According to HSE06 hybrid DFT, Ru on Hf's site in monoclinic HfO2 (P21/c) (charge +1, spin 3/2, about C1 symmetry, nucleus: Hf with 7 O at 2.03 to 2.22 Å, 3.18 Å from the atom with the most spin) (remark: hardly checked against measurements for such a metal; the isotropic part lacks core polarization) has a ¹⁷⁷Hf HFC principal value Aii (lowest in magnitude) of 7.98 MHz, a ¹⁷⁷Hf HFC principal value Aii (second largest in magnitude) of 8.42 MHz and a ¹⁷⁷Hf HFC principal value Aii (greatest in magnitude) of 10.6 MHz.